Computed values

With PBE0-D3(BJ), we obtain for gaseous Ta(CH3O)5 a shortest Ta–O(ligand) distance from the central Ta of 1.888 Å, a longest Ta-O bond length from the central atom to a ligand of 1.912 Å, a net atomic charge of the central Ta (IAO analysis) of 1.85 e and a Q$_{Bader}$(Ta), central atom of 3.02 e.
With PBE0-D3(BJ), we obtain for gaseous TaO(OH)3 a shortest centre–ligand Ta–O bond length of 1.715 Å, a longest Ta-O bond length, centre to ligand of 1.901 Å, a central Ta atomic charge from intrinsic atomic orbitals of 1.81 e and a net atomic charge of the central tantalum atom by Bader partitioning of 2.87 e.